Computed values

formula & symmetry & method & result \\
\hline
monoclinic Pd7Au3 & #12 & DFT-r2SCAN & mass density 14.14 g/cc; energy relative to competing phases 4 meV per atom; atomization energy per atom 3.96 eV/atom; electronic density of states at the Fermi level N(E_F) 1.07 per eV per atom \\
D03 Fe3Ga & Fm-3m & DFT-r2SCAN & mass density 8.10 g/cc; energy relative to competing phases 65 meV per atom; atomization energy per atom 4.27 eV/atom; electronic density of states at the Fermi level N(E_F) 1.19 per eV per atom \\
orthorhombic Lu5Pt4 & #62 & DFT-r2SCAN & mass density 14.22 g/cc; energy relative to competing phases -4 meV per atom; atomization energy per atom 6.21 eV/atom; electronic density of states at the Fermi level N(E_F) 0.56 per eV per atom \\
hexagonal DyAuGe & #186 & DFT-r2SCAN & mass density 11.55 g/cc; energy relative to competing phases -99 meV per atom; electronic density of states at the Fermi level N(E_F) 0.11 per eV per atom \\
FeCo4 & I4/m & DFT-r2SCAN & mass density 8.80 g/cc; energy relative to competing phases 84 meV per atom; atomization energy per atom 4.72 eV/atom; electronic density of states at the Fermi level N(E_F) 0.68 per eV per atom \\
monoclinic Y4MgS7 & #8 & r2SCAN+rVV10 & mass density 3.82 g/cc; energy relative to competing phases 18 meV per atom; atomization energy per atom 5.68 eV/atom \\
tetragonal Pt5InSi & #123 & DFT-PBEsol & mass density 16.92 g/cc; energy relative to competing phases 0 meV per atom; electronic density of states at the Fermi level N(E_F) 0.47 per eV per atom \\
orthorhombic CdZn4Se4S & #44 & DFT-r2SCAN & mass density 5.17 g/cc; energy relative to competing phases 13 meV per atom; atomization energy per atom 2.85 eV/atom \\
orthorhombic CaAgSb & #62 & r2SCAN+rVV10 & mass density 6.08 g/cc; energy relative to competing phases 8 meV per atom; atomization energy per atom 3.52 eV/atom \\
double perovskite strontium nickel molybdate & #87 & r2SCAN+U & mass density 5.80 g/cc; energy relative to competing phases -21 meV per atom \\
orthorhombic Al8SiO14 & #26 & DFT-r2SCAN & mass density 2.99 g/cc; energy relative to competing phases 104 meV per atom; atomization energy per atom 6.35 eV/atom \\
orthorhombic AlSiS & #63 & DFT-r2SCAN & mass density 1.68 g/cc; energy relative to competing phases 114 meV per atom; atomization energy per atom 4.31 eV/atom \\
Bi2SiO5 & Cmc21 & DFT-r2SCAN & mass density 7.82 g/cc; energy relative to competing phases 11 meV per atom; atomization energy per atom 4.91 eV/atom \\
monoclinic lithium hexatitanate (Li2Ti6O13) & #12 & DFT-r2SCAN & mass density 3.25 g/cc; energy relative to competing phases 27 meV per atom; atomization energy per atom 6.41 eV/atom \\
orthorhombic ZrCuAl & #74 & DFT-r2SCAN & mass density 6.20 g/cc; energy relative to competing phases 17 meV per atom; atomization energy per atom 4.85 eV/atom; electronic density of states at the Fermi level N(E_F) 0.51 per eV per atom \\
orthorhombic CsRbSe3 & #36 & r2SCAN+rVV10 & mass density 4.33 g/cc; energy relative to competing phases -4 meV per atom; atomization energy per atom 2.94 eV/atom \\